Computed values

When KBiHf2O6 (No. 146) is calculated with HSE06+BSE, the n at 589 nm including e–h interaction is 2.230.
When V4Mo3Fe (P4/mmm) is calculated with DFT-PBEsol, the average DOS within approximately ±0.2 eV of the Fermi level is 0.688 states/eV per atom, the spin polarization ratio near the Fermi energy is 13.19 % and the largest single-site spin moment (m_max) is 1.097 μB.
We ran DFT-PBEsol on CaNi2AlAs (No. 119) and found that its average DOS within approximately ±0.2 eV of the Fermi level is 0.537 states/eV per atom.
We ran DFT-PBEsol on ordered Sr0.25Ca0.75Ag (No. 156) (remark: without LO-TO splitting) and found that its highest Γ-point phonon frequency is 186 cm^-1.